compound; symmetry; functional; orientationally averaged effective hole mass (harmonic average) [m_0]; enthalpy of mixing ΔH_mix from the I-4 end members CdZn₂HgTe₄ and CdBe₂HgTe₄ [meV per atom]
tetragonal CdBeZnHgTe₄; I-4, #82; DFT-HSE06; 0.229; 2.051